* A-type holmium(III) oxide: DFT-PBEsol (remark: not the ground state) magnetization M 1.6 μB per atom